Computed values

Within CCSD(T)//ωB97X-D3(BJ), electron ionization of gaseous SrS with loss of a neutral sulfur atom to leave Sr⁺ + 2e⁻ (remark: not checked against measurements) is found to have a thermodynamic threshold (T = 0 K) of 9.00 eV.
Within PBE0-D3(BJ)//ωB97X-D3(BJ), the gas-phase ion-pair formation e⁻ + SbEtCl2 → SbCl2⁻ + C2H5⁺ + e⁻ (remark: not checked against measurements; a ground state's spin is unsure) is found to have a thermodynamic threshold (T = 0 K) of 8.71 eV.
Within PBE0-D3(BJ)//ωB97X-D3(BJ), gas-phase dissociative electron capture by [GaCl3(thf)] producing Cl⁻ and neutral [GaCl2(thf)] (thf: tetrahydrofuran) (remark: not checked against measurements) is found to have a thermodynamic threshold (T = 0 K) of 0.89 eV.
Within r2SCAN-D4//ωB97X-D3(BJ), the appearance of H⁺ from gaseous HCOOH under electron impact (co-products: O2CH + 2 e⁻) (parent molecule: formic acid) is found to have a thermodynamic threshold (T = 0 K) of 17.99 eV.